Sc3NiZn2 (010) surface in Cmmm, 13.7 Å thick by HISS -> theoretical band gap 0.00 eV
Rb2TiF5 in Immm by optB88-vdW -> net magnetic moment 0.12 μB per atom
In6AlP5Sb2 in R3m by HSE06 hybrid DFT -> formation energy -0.27 eV per atom
InAl3N4 (11-20) surface in R3m, 6.4 Å thick by MVS -> ionization potential 5.54 eV